DFT results

When Hf₃PtS₇Te (R3m) is calculated with DFT (r2SCAN), the cell volume per atom is 23.4 Å^3/atom.

When the lithium lanthanum sulfide Li₂LaS₃ (P3̄m1) is calculated with PET-OMat-S (machine-learned potential), the cell volume per atom is 21.0 Å^3/atom.

We ran evGW@r2SCAN on CsZn₂BO₃Cl₂ (R32) (-1.5% equibiaxial strain in (0001)) and found that its theoretical lowest direct bandgap is 8.057 eV.

We ran hybrid DFT (HSE06) on Cs₄Na₂PAs (P6̄m2) and found that its theoretical lowest direct bandgap is 0.966 eV.

When the cesium potassium calcium antimonide CsKCa₂Sb₂ (P4mm) is calculated with PET-OMAD-S+D3(BJ) (machine-learned potential), the heat of formation is -0.83 eV atom⁻¹.

We ran DFT (PBEsol) on L12 CrNi₃ and found that its density of states N(E) averaged over approximately EF ± 0.2 eV is 1.135 states/eV per atom, its mean Fermi speed is 1.935 10⁵ m/s, its spin polarization near the Fermi level is 77.69 % and its max. atomic spin moment ms is 2.051 μB.

We ran MACE-MPA-0 (machine-learned potential) on intermetallic MgRuGa (Pmmm) (+0.8% equibiaxial strain in (100)) (remark: without LO-TO splitting) and found that its ω_max(Γ) is 262 cm-1.

When 2H-MoTe₂ (P6₃/mmc) (-1% strain applied along the [11̄00] axis) is calculated with r2SCAN+rVV10, the ⟨ε⊥⟩ is 0.224 %.

When Sc₄P₃Se (Pm3̄m) is calculated with optB86b-vdW, the heat of formation is -1.65 eV atom⁻¹.

When Y₂Ge₂O₇ (C2/m) (-1% equibiaxial strain in (001)) is calculated with hybrid DFT (HSE06), the theoretical lowest direct bandgap is 6.009 eV, the elastic strain energy is 1.659 meV/atom and the mean in-plane stress σ∥ (positive = tensile) is -1.901 GPa.

We ran DFT (PBEsol) on GeC (R-3m) (+3% biaxial strain in the (10-10) plane) and found that its elastic strain energy is 26.03 meV/atom and its mean in-plane stress σ∥ (positive = tensile) is 10.85 GPa.

When intermetallic V₂Fe (Fddd) is calculated with PBEsol+SOC, the density of states N(E) averaged over approximately EF ± 0.2 eV is 0.899 states/eV per atom.

We ran hybrid DFT (HSE06) on intermetallic Sc₃Pt₂Mg (P4/mmm) and found that its cell volume per atom is 19.3 Å^3/atom.

We ran r2SCAN+rVV10 on the manganese platinum chloride MnPtCl₆ (R3̄) and found that its magnetic moment per atom is 0.00 μ_B/atom.

We ran hybrid DFT (HSE06) on the sodium zinc tin sulfide Na₂ZnSnS₄ (I4̄2m) and found that its electron effective mass is 0.28 m0.

When NbS₂F₂ (P1̄) (at a pressure of 1 GPa) is calculated with r2SCAN+D3(BJ) (remark: without LO-TO splitting), the ω_max(Γ) is 597 cm-1.